Simulation summary

formula & space group & system & functional & remark & result \\
\hline
a shorted capacitor of wurtzite Zn0.67Mg0.33O (0001) between Ir-ended IrAl(001) electrodes & - & 8 cation planes thick, ordered alloy with zigzag chains of the rarer cation, CsCl-type IrAl strained to fit the film, abrupt single-domain model & r²SCAN+rVV10 & not checked against measurements; the electrode is strained by up to 6.2%; a band edge is near the Fermi level in r2SCAN+rVV10, so carriers may spill into the film & out-of-plane internal field E$_{int}$ in the film (positive if parallel to the polarization) 4.1 MV/cm \\
an As vacancy with added 2 H near the interface of Al2O3 on Ga-terminated GaAs(001) & - & 1.7 Å into the GaAs from interface 1, the upper cation-terminated (001) face of GaAs against Al2O3 & r2SCAN & one site in one model; the defect moves or rebonds away from this site; includes a wider rearrangement of the stack; a lower state of another sort isn't counted; not checked against measurements & ΔE(passivation) with H$_2$ molecules as the source or sink of atoms, for ε$_F$ at midgap in GaAs (negative values exothermic) -1.12 eV \\
ordered Mg$_{0.25}$Zn$_{0.75}$Se & No. 215 & carbon-for-selenium substitution (C$_\text{Se}$), an ordered alloy, with the pure elements as reservoirs & r²SCAN with HSE06 band edges & not checked against measurements & E$_{form}$ (E$_F$ at midgap) 5.59 eV; lowest-formation-energy charge state at midgap -1 e \\
dissociation of adsorbed ZrBr$_2$ into adsorbed ZrBr and adsorbed Br on the Si-terminated (021) surface of ZrSi$_2$ (c < a < b setting) & - & - & harmonic transition-state theory on RPBE//rev-vdW-DF2 & - & log10(k$_f$/s⁻¹) at 200 °C 4.5; log10(k$_f$/s⁻¹) at 300 °C 5.9; log10(k$_f$/s⁻¹) at 400 °C 6.9; log10 of the reverse reaction rate per site in s⁻¹ at unit coverages and 300 °C 5.9 \\
CH$_3$O-covered Co/Si-terminated CoSi$_2$(110) & - & 1.21 nm² cell & rev-vdW-DF2 & - & surface work function at 0.8 adsorbates/nm² 4.55 eV; mean atoms-in-molecules (Bader) net charge per adsorbate at 0.8 per square nanometre -0.88 e; surface work function at 3.3 adsorbates/nm² 3.35 eV; mean atoms-in-molecules (Bader) net charge per adsorbate at 3.3 per square nanometre -0.89 e; surface work function at 4.9 adsorbates/nm² 2.94 eV; mean atoms-in-molecules (Bader) net charge per adsorbate at 4.9 per square nanometre -0.87 e \\
beta-Ga2O3 & C2/m & Re on Ga's site, on the Ga site with 6 O neighbours at a mean 2.00 Å, net spin 2 μB at charge +2 and 3 μB at charge +1 & HSE06 & such values missed their lab check & reorganization energy in charge state +2, from the optimized geometry of charge state +1 0.97 eV; Huang–Rhys factor S for relaxation in charge state +2 from the geometry of charge state +1 18; 1D effective phonon energy ħΩ, charge +2, +2/+1 CCD 47 meV; reorganization energy in charge state +1, from the optimized geometry of charge state +2 1.02 eV; Huang–Rhys factor S for relaxation in charge state +1 from the geometry of charge state +2 19; 1D effective phonon energy ħΩ, charge +1, +2/+1 CCD 47 meV \\
hydrogen-terminated silicon (100)-(2×1) with one hydrogen atom at each end of every dimer & - & band of the symmetric C-H stretch of CH3 bonded to O (3 modes per cell) at the reacting site after the step Si-H* + Hf(OMe)4 → Si-Hf(OMe)3* + MeOH, 1.2 nm² cell & r²SCAN+rVV10 & the product may have lower forms & average length of the stretching bonds 1.095 Å; Cartesian spring constant between the bonded atoms along the internuclear axis 29.0 eV/Å² \\
Ge & No. 227 & iron replacing germanium at the Shockley partial of 90° character, Burgers vector 1/6⟨112⟩, line along ⟨110⟩, glide plane (111), core structure: glide set, with the double-period reconstruction, one defect per 16.1 Å of line & HSE06 on r²SCAN geometries & not checked against measurements; an electronic state is unsure & most stable charge state at the dislocation core with the Fermi level at mid-gap -1 e; most stable charge state in the bulk with the Fermi level at mid-gap -1 e; ε(0/-1) − E$_{VBM}$ in the bulk 0.05 eV; ε(-1/-2) − E$_{VBM}$ in the bulk 0.50 eV \\
AlCpI2 adsorbed on Al-terminated NiAl(100) & - & - & detailed balance with unit sticking on optB88-vdW//rev-vdW-DF2 & the same calculation in rev-vdW-DF2 missed its lab check on binding energies; an adsorbate's ring lies on the surface, and has nearly left its metal & log10(k$_d$/s⁻¹) for desorption at 200 °C -19.4; log10(k$_d$/s⁻¹) for desorption at 300 °C -12.6; log10(k$_d$/s⁻¹) for desorption at 400 °C -7.8 \\
CHCHCHCHCCC* on O-precovered Mo(110), 10.7 O nm⁻² & - & 1.12 nm² cell & rev-vdW-DF2 & the layer rearranges into a higher form than its reference, and a lower one may exist; the layer has a lower arrangement that the search missed & q$_{ads}$ (Bader) -1.52 e; change in surface work function after adsorption -0.55 eV; harmonic ν$_{max}$ of the adsorbate 3085 cm-1 \\
amorphous Ga-Zn oxide (Ga:Zn = 2:1) & - & O atom (bonded to 2 Ga and 2 Zn; 3.15 Å from the defect) at an O vacancy (charge +2; the missing O was bonded to 2 Ga and 1 Zn; nearest metals Zn at 2.2 Å, Ga at 2.9 Å, Ga at 3.4 Å, Ga at 3.4 Å and Zn at 3.4 Å) & HSE06 on r²SCAN geometries & such values missed their lab check; a learned potential made the glass; includes a lasting rearrangement of the glass & nuclear quadrupole coupling constant C_Q of ¹⁷O 2.82 MHz \\
Ti2AlC & P63/mmc & N trapped at a vacancy of Al, N next to 2 Al and 2 Ti & r2SCAN & - & ħω_min of the three N normal modes (frozen host) 40 meV; energy quantum of the second-highest of the three localised nitrogen vibrations with the host held fixed 49 meV; highest vibrational mode energy ħω of N (host atoms fixed) 65 meV \\
single Cu atom adsorbed at the B step edge (triangular microfacet) of Zn(0001) & - & - & RPBE & - & adatom energy at the step bottom relative to the terrace -0.909 eV \\
aqueous cleavage of the Si-O bond of SiF-O at a corner of the prism Si6O9, on the edge between its two triangles, whose other corners bear H (a cluster model of SiO2) by acid hydrolysis with H3O⁺ & - & 3 further explicit waters, etchant at 1 mol/L, associative path & ωB97M-V/SMD//B3LYP-D4 & this method missed its lab check; probably too high, as the hydronium must stay beside the bond & ΔE$_{elec}$ of the reactant complex vs. separated reactants -24.0 kJ/mol; electronic energy of the Si–O bond-forming first transition state with respect to the separated reactants -3.2 kJ/mol; electronic energy of the first intermediate (adduct) relative to the separated reactants -9.8 kJ/mol; relative electronic energy of TS2 (Si–O bond forming, separated reactants = 0) 27.7 kJ/mol; relative electronic energy of the second intermediate (adduct, separated reactants set to zero) 6.8 kJ/mol; ΔE$_{el}$ of the H-transfer transition state TS3 vs. separated reactants 26.4 kJ/mol \\
MoP & No. 187 & vacancy-mediated silver diffusion, on Mo's site, paired with a vacancy of Mo, rich limits set by the pure elements or spontaneous vacancies, ignoring other compounds & r2SCAN & this method missed its lab check; a structure wasn't relaxed in its final electronic state; diffusion in real samples may be far faster & activation energy of diffusion with equilibrium vacancies, Mo-rich 5.93 eV; activation energy of diffusion with equilibrium vacancies, P-rich 4.51 eV \\
ferroelectric orthorhombic HfO$_2$ & - & nitrogen-scandium pair (N$_\text{O}$–Sc$_\text{Hf}$), charge +3, spin 1/2, on the O site with 3 Hf at a mean 2.10 Å, about C1 symmetry, nucleus: Hf with 7 O at 2.08 to 2.30 Å, 3.05 Å from the atom with the most spin & HSE06 & the electron may be partly the host's own; the isotropic part lacks core polarization & isotropic hyperfine coupling constant of ¹⁷⁷Hf 26.0 MHz; axial part (A∥ − A$_{iso}$)/2 of the ¹⁷⁷Hf hyperfine tensor 3.26 MHz \\
Li atom dissolved interstitially in amorphous GeSe & - & Fermi level at mid-gap & r2SCAN & not checked against measurements; a learned potential made the glass & lowest-energy charge state 1 e \\
Rh(111) (clean) & - & band of the skeletal bend at C bonded to Ni, O and Rh (mixed with the skeletal bend at Ni bonded to three C and three Rh; skeletal bend at Rh bonded to C, Ni and 9 Rh; the higher in wavenumber of 2 such; 3 modes per cell) at the reacting site after the step Ni(CO)4 → Ni(CO)3* + CO*, 1.0 nm² cell & r²SCAN+rVV10 & the product may have lower forms & participation of the named motion in the band 49 % \\
amorphous SiO$_2$ with a surface OH density of 4.1 nm⁻² & - & band of the O-H stretch of hydrogen-bonded OH bonded to Si (the lower in wavenumber of 2 such; one mode per cell) at the reacting site before the step O-H* + Si(nPr)(OMe)3 → O-Si(OMe)3* + C3H8, 1.5 nm² cell & PBEsol & such values missed their lab check in r2SCAN+rVV10; one small patch, and a learned potential made the glass & band position (harmonic approximation) 3166 cm-1 \\
gas-phase dissociative ionization e⁻ + W(vtms)(CO)4 → W(CO)4 + SiMe3(vinyl)⁺ + 2 e⁻ & - & vtms: vinyltrimethylsilane & B2GP-PLYP-D3(BJ)//ωB97X-D3(BJ) & not checked against measurements & thermochemical threshold at 0 K 11.39 eV \\
baddeleyite (ZrO$_2$) & - & copper-for-zirconium substitution (Cu$_\text{Zr}$), net spin 1 μB at charge -2 and 0 μB at charge -3 & r2SCAN & the host also self-traps holes; such barriers missed their lab check, and real ones can be far lower & nonradiative hole capture barrier in the Marcus approximation, charge state -3 before capture 1.49 eV \\
O vacancy near the interface of SiO$_2$ on Si$_{0.5}$Ge$_{0.5}$(001) strained to Si & - & 5.6 Å into the amorphous SiO2 from interface 1, at a site bonded to 2 Si & HSE06 & one site in one model & net magnetic moment (spin only) in charge state 0 0.00 μ_B; minimum silicon–silicon separation across the vacancy in the 0 charge state 2.52 Å \\
Bi$_3$SbTe$_6$ & No. 166 & phosphorus in an interstitial position (P$_\text{i}$), an ordered alloy & r²SCAN+rVV10 with HSE06 band edges & a lower state may be missing; this method missed its lab check & highest stable defect charge state 3 e; lower end of the stable charge-state range -1 e \\
RhSi & No. 62 & phosphorus in an interstitial position (P$_\text{i}$), another low site, P takes a site of Si and pushes that atom out, P next to 6 Rh and 1 Si, host Si displaced off the lattice sites, 0.21 Å from the nearest ideal Si site & r2SCAN & - & ħω_min of the three P normal modes (frozen host) 37 meV; energy quantum of the second-highest of the three localised phosphorus vibrations with the host held fixed 40 meV; highest vibrational mode energy ħω of P (host atoms fixed) 45 meV \\
Pd(001)/P4mm-PbZr$_{0.5}$Ti$_{0.5}$O$_3$(001)/Pd(001) junction in short circuit & - & 16 cation planes thick, ending in (Zr,Ti)O2 below and PbO above, ordered alloy, fcc Pd strained to fit the film, single domain, polarized away from the top interface, planes counted from the interface that the polarization points away from & r²SCAN+rVV10 & not checked against measurements; an interface reacted & polar cation–anion offset (out of plane, cation plane no. 1) 0.80 Å; polar cation–anion offset (out of plane, cation plane no. 2) 0.34 Å; polar cation–anion offset (out of plane, cation plane no. 3) 0.41 Å; polar cation–anion offset (out of plane, cation plane no. 4) 0.31 Å; polar cation–anion offset (out of plane, cation plane no. 5) 0.42 Å; polar cation–anion offset (out of plane, cation plane no. 6) 0.31 Å \\
ZnTe & F-43m & Cl on Te's site next to P on Te's site, charge 0, Cs symmetry & PBEsol at r²SCAN's lattice & - & ⟨d(P–Zn)⟩ (defect P, 4 neighbors, 64-site cell, 1 k-point) 2.322 Å; ⟨d(Cl–Zn)⟩ (defect Cl, 3 neighbors, 64-site cell, 1 k-point) 2.583 Å \\
K-substituted m-phase ZrO$_2$ (P21/c) with a K cation fraction of 6.25% and a compensating O-vacancy fraction of 4.69% & - & stress-free, one quasi-random Zr30K2O61 cell & r²SCAN+rVV10 & not checked against measurements; a more distorted form of the stress-free polar phase is lower & energy above the polar orthorhombic phase (Pca2_1) -19.7 meV per formula unit \\
a-InGaZnO (In:Ga:Zn = 2:1:3) & - & O atom (bonded to 1 In and 2 Zn; 2.86 Å from the defect) at interstitial H (charge -1; as H on metal; nearest metals Zn at 1.7 Å, In at 1.8 Å, Zn at 2.7 Å, Zn at 2.8 Å and Zn at 3.0 Å) & HSE06 on r²SCAN geometries & such values missed their lab check; a learned potential made the glass; usually not the lowest form at this charge; includes a lasting rearrangement of the glass & nuclear quadrupole coupling constant C_Q of ¹⁷O 3.85 MHz \\
Cr(CO)$_3$(NH$_3$) + CO dissociation channel of the isolated Cr(CO)$_4$(NH$_3$) molecule & - & - & ωB97M-V//ωB97X-D3(BJ) & not checked against measurements & bond dissociation energy (BDE) at 0 K 1.36 eV \\
wurtzite AlN & No. 186 & nickel-for-aluminum substitution (Ni$_\text{Al}$), charge +1, spin 1, about C3v symmetry, nucleus: N with 4 Al at 1.89 to 1.90 Å, 4.76 Å from the atom with the most spin, mean of 3 alike & HSE06 & may be spin-contaminated & p-orbital spin population in the atom's PAW sphere -0.018 electrons \\
MoOCl$_4$(a) → MoCl$_4$(a) + O(a) on Si-terminated Mo$_3$Si(110) predosed to a coverage of 14.8 H atoms/nm² & - & 1.35 nm² cell & rev-vdW-DF2 & this method missed its lab check on clean surfaces' barriers; the layer rearranges into a higher form than its reference, and a lower one may exist; it may split as it lands; the saddle has no imaginary mode on a rigid slab; the saddle is mainly another motion than the bond's breaking & activation energy from the adsorbed reactant 0.70 eV \\
(0001) face of beta-Si$_3$N$_4$ carrying 6.0 NH$_2$ sites and 6.0 NH sites per nm² & - & band of the antisymmetric N-H stretch of weakly hydrogen-bonded NH2 bonded to Si (5 modes per cell) at the reacting site before the step N-MoF5* + N2H4 → N-MoF4(NHNH2)* + HF (earlier: MoF6 binds at N-H and loses F as HF; one surface proton had also moved), 1.5 nm² cell & r²SCAN+rVV10 & such values missed their lab check in r2SCAN+rVV10 & lower end of the band's harmonic frequency range 3587 cm-1; harmonic frequency ω of the band's highest-frequency mode 3631 cm-1 \\